[PBEsol] LiNi2Si, (110) slab, thickness ~10 Å, Mg replacing the outermost Li atoms: average nearest-neighbour interatomic distance = 2.347 angstrom, thickness d from the bottommost to the topmost atom = 9.171 angstrom, nearest-neighbour separation between a substitutional atom and the host film = 2.567 angstrom
[PBEsol] Ti4RuCoCu2(110) surface [P4mm, tetragonal], 4.3 Å slab: average nearest-neighbour interatomic distance = 2.385 angstrom, geometric slab thickness excluding atomic radii = 2.309 angstrom, shortest interatomic distance = 2.243 angstrom
[PBEsol] LaScSe2, (11-20) slab, thickness ≈ 12 Å, indices referred to the ordered cell, Lu substituted for the outermost La: average nearest-neighbour interatomic distance = 2.718 angstrom, thickness d from the bottommost to the topmost atom = 10.08 angstrom, nearest-neighbour separation between a substitutional atom and the host film = 2.684 angstrom
[r2SCAN+D3(BJ)] TaWS3Se [Cm, monoclinic], two-dimensional structure, 1L nanosheet: average nearest-neighbour interatomic distance = 2.443 angstrom, thickness d from the bottommost to the topmost atom = 3.252 angstrom, lattice constant a = 3.291 angstrom, b-axis length = 5.705 angstrom
[r2SCAN+D3(BJ)] Nb2CSTe [P3m1, trigonal], two-dimensional structure, 1L nanosheet: average nearest-neighbour interatomic distance = 2.408 angstrom, thickness d from the bottommost to the topmost atom = 5.973 angstrom, lattice constant a = 3.337 angstrom
[rev-vdW-DF2] ScGeBiTe4 [R3m, rhombohedral], two-dimensional structure, thickness of 2 layers: average nearest-neighbour interatomic distance = 2.965 angstrom, thickness d from the bottommost to the topmost atom = 24.57 angstrom, mean interlayer distance = 13.85 angstrom
[HSE06] ScWN3 [P21/m], (010) surface, 6.9 Å film: average nearest-neighbour interatomic distance = 1.866 angstrom, geometric slab thickness excluding atomic radii = 5.461 angstrom, shortest interatomic distance = 1.726 angstrom
[HSE06] Pb2SeTe [I41/amd], (100) surface, 6.3 Å film: average nearest-neighbour interatomic distance = 2.904 angstrom, geometric slab thickness excluding atomic radii = 3.442 angstrom, shortest interatomic distance = 2.805 angstrom
[r²SCAN] Sc2CuGa3(11-20) surface [P3m1, trigonal], 10.5 Å slab: average nearest-neighbour interatomic distance = 2.584 angstrom, geometric slab thickness excluding atomic radii = 8.890 angstrom, shortest interatomic distance = 2.444 angstrom
[HSE06] La2NSeF(110) surface [C2/m, monoclinic], 3.8 Å slab: average nearest-neighbour interatomic distance = 2.352 angstrom, geometric slab thickness excluding atomic radii = 3.515 angstrom, shortest interatomic distance = 2.094 angstrom
[HSE06] V2TiO5(010) surface [Cmcm, orthorhombic], 9.6 Å slab: average nearest-neighbour interatomic distance = 1.884 angstrom, geometric slab thickness excluding atomic radii = 8.862 angstrom, shortest interatomic distance = 1.789 angstrom
[r2SCAN+D3(BJ)] NbSeTe [R3m, rhombohedral], two-dimensional structure, thickness of 2 layers: average nearest-neighbour interatomic distance = 2.665 angstrom, thickness d from the bottommost to the topmost atom = 10.12 angstrom, mean interlayer distance = 6.648 angstrom
[r²SCAN] Zn4Al(10-11) surface [R-3m, rhombohedral], 9.6 Å slab: average nearest-neighbour interatomic distance = 2.600 angstrom, geometric slab thickness excluding atomic radii = 9.264 angstrom, shortest interatomic distance = 2.538 angstrom
[PBEsol] Heusler CeCu2In(110) surface, 7.0 Å slab: average nearest-neighbour interatomic distance = 2.766 angstrom, geometric slab thickness excluding atomic radii = 4.852 angstrom, shortest interatomic distance = 2.731 angstrom
[PBEsol] ScHfIr2, (100) slab, ~9 Å slab cut parallel to {110} of the cubic parent structure, with Cu occupying the outermost Ir sites: average nearest-neighbour interatomic distance = 2.673 angstrom, thickness d from the bottommost to the topmost atom = 6.754 angstrom, nearest-neighbour separation between a substitutional atom and the host film = 2.631 angstrom
[HSE06] BeZn2Se2Te [P3m1], (11-20) surface, 4.0 Å film: average nearest-neighbour interatomic distance = 2.300 angstrom, geometric slab thickness excluding atomic radii = 2.368 angstrom, shortest interatomic distance = 2.148 angstrom